Computed values

Calculations on the reaction cyclo[C(C(C)(CH2))CHCHCCHCH]* → cyclo[C(C(C)(CH))CHCHCCHCH]* + H* on Ru(10-11) with rev-vdW-DF2 (remark: this method missed its lab check) yield an activation energy (Ea) relative to the adsorbed reactant state of 0.79 eV.

Calculations on the reaction CH3C* → CH2C* + H* on Co(0001) with RPBE//rev-vdW-DF2 yield an activation energy (Ea) relative to the adsorbed reactant state of 0.89 eV.

With r2SCAN+rVV10//rev-vdW-DF2, we obtain for the reaction C2H4* → CH2CH* + H* on Rh(111) precovered with 6.0 CH3C per nm² (1.01 nm² cell) (remark: the same calculation in rev-vdW-DF2 missed its lab check on clean surfaces' barriers; the slab's lower magnetic state isn't used) an activation energy (Ea) relative to the adsorbed reactant state of 0.59 eV, a transition-state energy relative to the separately adsorbed products of 0.74 eV and a ΔEa,app (covered − clean), with gas-phase reference states of 0.48 eV.

With optB88-vdW//rev-vdW-DF2, we obtain for the reaction COOH* → CO* + OH* on Ir(111) (remark: the same calculation in rev-vdW-DF2 missed its lab check) an activation energy (Ea) relative to the adsorbed reactant state of 0.42 eV.

Calculations on the reaction SiFI3* → SiFI2* + I* on Si-terminated NiSi2(111) with optB88-vdW//rev-vdW-DF2 (remark: the same calculation in rev-vdW-DF2 missed its lab check; the saddle is mainly another motion than the bond's breaking) yield an activation energy (Ea) relative to the adsorbed reactant state of 0.23 eV and a transition-state energy relative to the gas-phase reactant of -0.58 eV.

Calculations on the reaction MoH2Cp2* → MoHCp2* + H* on Mo(110) precovered with 4.6 H per nm² (1.75 nm² cell) with optB88-vdW//rev-vdW-DF2 (remark: the same calculation in rev-vdW-DF2 missed its lab check on clean surfaces' barriers) yield an activation energy (Ea) relative to the adsorbed reactant state of 0.32 eV and a transition-state energy relative to the gas-phase reactant of -3.98 eV.

With optB88-vdW//rev-vdW-DF2, we obtain for the elementary step SiH₃SiH₂SiH₂* → SiH₂SiH₂* + SiH₃* on the Ru/Si-terminated (110) surface of RuSi in the CsCl structure type (remark: the same calculation in rev-vdW-DF2 missed its lab check; an adsorbate has partly split; the saddle has no imaginary mode on a rigid slab; an earlier saddle may be higher; further bonds break past the saddle) an activation energy (Ea) relative to the adsorbed reactant state of 1.23 eV.

Calculations on the reaction Ti(CH3)2Cp2* → Ti(cyclo[CCHCHCHCH])(CH3)2(Cp)* + H* on Al-terminated Al3Ti(110) precovered with 2.7 CH3CH(CH2)CH3 per nm² (1.87 nm² cell) with rev-vdW-DF2 (remark: this method missed its lab check on clean surfaces' barriers; the program warned about an electronic state; an adsorbed state may be short-lived; it may split as it lands; the barrier may be too high, as the path starts above the reactants' lowest state) yield an activation energy (Ea) relative to the adsorbed reactant state of 1.68 eV.

With optB88-vdW//rev-vdW-DF2, we obtain for the reaction C2* → 2 C* on Si-terminated TiSi(210) (axes b < c < a) (remark: the same calculation in rev-vdW-DF2 missed its lab check; the surface itself rearranges; only an estimate, as no saddle converged) an activation energy (Ea) relative to the adsorbed reactant state of 1.42 eV.

With optB88-vdW//rev-vdW-DF2, we obtain for dissociation of cyclo[CH(SiI₃)CHCHCHCH]* into cyclo[CH(SiI₂)CHCHCHCH]* and I* on Si-terminated C54-TiSi₂(111) (remark: the same calculation in rev-vdW-DF2 missed its lab check; the barrier may be too low, as DFT didn't follow the whole path) an activation energy (Ea) relative to the adsorbed reactant state of 0.67 eV and a transition-state energy relative to the gas-phase reactant of -0.46 eV.

Calculations on the reaction Ti(NH2)(Cp)* → TiCp(NH)* + H* on N/Ti-terminated TiN(100) with optB88-vdW//rev-vdW-DF2 (remark: the same calculation in rev-vdW-DF2 missed its lab check) yield an activation energy (Ea) relative to the adsorbed reactant state of 1.12 eV.

With rev-vdW-DF2, we obtain for cleavage of hydrogen from surface-bound CH₃CH(CH₃)NH, with CH₃CH(CH₃)N and H both staying adsorbed, on θ-CuAl₂(001) terminated by aluminum (remark: this method missed its lab check) an activation energy (Ea) relative to the adsorbed reactant state of 1.21 eV.

Calculations on the surface reaction CH₃C(ads) → CH₃(ads) + C(ads) on Si-terminated IrSi(011) (lattice constants b < a < c) with r2SCAN+rVV10//rev-vdW-DF2 (remark: the same calculation in rev-vdW-DF2 missed its lab check) yield an activation energy (Ea) relative to the adsorbed reactant state of 2.08 eV.

With r2SCAN+rVV10//rev-vdW-DF2, we obtain for SiN* + * → N* + Si* on Al/Rh-terminated RhAl(110), with * a surface site (remark: the same calculation in rev-vdW-DF2 missed its lab check; only an estimate, as no saddle converged) an activation energy (Ea) relative to the adsorbed reactant state of 1.17 eV.

With r2SCAN+rVV10//rev-vdW-DF2, we obtain for F atom transfer from adsorbed SiFI to the Si-terminated TaSi₂(101̄2) surface, leaving SiI* (remark: the same calculation in rev-vdW-DF2 missed its lab check; the surface itself rearranges) an activation energy (Ea) relative to the adsorbed reactant state of 0.36 eV.

Calculations on *CH₃CHCH₂ → *CH₂CHCH₂ + *H over Cu(111) with RPBE//rev-vdW-DF2 (remark: the reactant is unbound in this method, so this means little) yield an activation energy (Ea) relative to the adsorbed reactant state of 1.21 eV.

Calculations on bond cleavage in CHNH₂* yielding CHNH* and H* on the Mo/N-terminated (001) facet of β-phase Mo₂N with optB88-vdW//rev-vdW-DF2 (remark: the same calculation in rev-vdW-DF2 missed its lab check) yield an activation energy (Ea) relative to the adsorbed reactant state of 0.76 eV.

Calculations on the reaction Al(N(CH3)2)3* → Al(N(CH3)2)2* + N(CH3)2* on Al-terminated RuAl(100) with rev-vdW-DF2 (remark: this method missed its lab check) yield an activation energy (Ea) relative to the adsorbed reactant state of 0.80 eV and a transition-state energy relative to the gas-phase reactant of -2.16 eV.

Calculations on the elementary step SiF₃N(CH₃)₂* + * → SiF₂N(CH₃)₂* + F* on tetragonal MoSi₂(112) with Si termination with RPBE//rev-vdW-DF2 (remark: the reactant is unbound in this method, so this means little) yield an activation energy (Ea) relative to the adsorbed reactant state of 0.73 eV.